Simulation summary

Task: estimate the r2SCAN result for ZnLiPS4 (I-4) (external pressure of 2 GPa).
Answer: static ε_r 7.1

Task: estimate the PBE result for A-type Y2O3 (P-3m1).
Answer: static ε_r 21.9
When Y2O3 (cubic, Ia-3) is measured, the static permittivity is 15.

Q: What does PBEsol give for RbLaS2 (R-3m) (+2.4% biaxial strain in the (10-10) plane)?
A: The static ε_r is 13.5.

Q: What does revPBE+D3(BJ) give for anatase-type SnO2 (ε_biax = +2.4% in the (001) plane, all other strains zero)?
A: The static ε_r is 11.1.
Measurements on unstrained SnO2 (P42/mnm) find a static permittivity of 9 (ceramic).